monoclinic HfO2, chromium-on-hafnium substitution, charge +2, spin 1, about C1 symmetry, nucleus: O with 3 Hf at 2.17 to 2.41 Å and 1 Cr at 2.18 Å, 2.18 Å from the atom with the most spin
functional: r2SCAN on HSE06 geometries
remark: a lower, rearranged state exists
nuclear quadrupole coupling constant of ¹⁷O: -2.17 MHz
site spin magnetisation (Voronoi-cell integration): 0.060 electrons

α-quartz SiO2 [P3221], N on O's site next to interstitial Cu, charge +2, spin 1, about C1 symmetry, nucleus: O with 2 Si at 1.63 to 1.67 Å, 3.46 Å from the atom with the most spin
functional: HSE06
remark: the sign means little, as η is near 1
nuclear quadrupole coupling constant of ¹⁷O: -4.74 MHz
EFG asymmetry parameter η: 0.96